Calculated properties

crystal	symmetry	case	functional	computed band gap [eV]	measured
Sn3Si	P-4m2	-	WC	0.00	-
4H-SZn	-	biaxial ε_∥ = +1.5%, (0001) plane	GGA-PBE	2.27	unstrained SZn (4H, P63mc): band gap 3.85 eV